Crystal & Space group & Case & Theory & Remark & Result \\
\hline
In2NP & P3m1 & C substituting for N (site 2 of 4), 1 in 12 & PBE0 & - & calculated gap between the highest occupied and lowest unoccupied levels 0.000 eV \\
NaMn$_{3}$O$_{6}$ & C2/m & S-on-O substitution (site 1 of 2), 1 in 18 & DFT-LDA & - & net μ$_{spin}$ per cell 24 μB; largest local spin magnetic moment μ$_{spin}$ 2.525 μB \\
BaMgPtGe2 & I-4m2 & (100) surface, 4.4 Å film & r2SCAN meta-GGA & - & calculated E$_{g}$ 0.00 eV \\
Ti$_{2}$WCo$_{3}$Ge$_{3}$ & Amm2 & - & HSE06 hybrid DFT & - & total magnetic moment per atom 0.33 μB/atom \\
Pt$_{6}$ZnSb & Fm$\bar{3}$m & neutral Pt monovacancy, 32-atom cell, from the pure elements & HSE06 hybrid DFT & doubtful: it includes the strain energy of another functional's geometry & E$_{f}$ 0.81 eV \\
AuAg$_{4}$In$_{7}$ & Amm2 & neutral Au self-interstitial, 24-atom cell & r2SCAN meta-GGA & - & N(E) within ~0.4 eV of E$_{F}$ 0.340 states/eV per atom \\
La$_{6}$P$_{3}$As$_{2}$Bi & P$\bar{1}$ & - & WC & - & calculated gap between the highest occupied and lowest unoccupied levels 0.000 eV \\
CaMg2Ir & Cmcm & In substituting for Mg, 1 in 16 & optB88-vdW & - & N(E) within ~0.4 eV of E$_{F}$ 0.443 states/eV per atom \\
Sn3PtS5Se3 & Pm & N substituting for S (site 1 of 5), 1 in 10 & DD-RSH-CAM & - & calculated widest DOS gap near the Fermi level E$_{F}$ 1.386 eV; calculated gap between the highest occupied and lowest unoccupied levels 1.386 eV; net μ$_{spin}$ per cell 1 μB; largest local spin magnetic moment μ$_{spin}$ 0.825 μB \\
TaMo$_{10}$ & C2/m & (110) face, 8.3 Å film & r2SCAN meta-GGA & - & work function φ 4.07 eV \\
In$_{3}$GaSe$_{4}$ & P$\bar{1}$ & - & HSE06+D3(BJ) & - & calculated widest DOS gap near the Fermi level E$_{F}$ 0.776 eV; calculated gap between the highest occupied and lowest unoccupied levels 0.776 eV \\
Mg$_{8}$C$_{8}$GeN$_{15}$ & C2/m & far pair & r2SCAN meta-GGA & - & minimum Ge–Ge separation 5.088 Å \\
Y$_{2}$CS & P6$_{3}$/mmc & (11$\bar{2}$0) face, 3.7 Å film & HSE06 hybrid DFT & - & ionisation energy 3.56 eV \\
Rh5InAl4 & P4/mmm & - & OFR2 & - & N(E) within ~0.4 eV of E$_{F}$ 0.262 states/eV per atom \\
CoPdGe$_{4}$ & R$\bar{3}$m & Ir-on-Co substitution, 1 in 4 & r2SCAN meta-GGA & - & energy of substitution -0.51 eV \\
Co2NiSi3 & P-3m1 & (11-20) surface, 7.8 Å film & HSE06 hybrid DFT & - & work function φ 4.98 eV \\